Simulation summary

We ran PET-OMAD-S (machine-learned potential) on orthorhombic Ge1 Pd1 Ti1 (Pnma, No. 62) and found that its bulk elastic modulus is 157 GPa.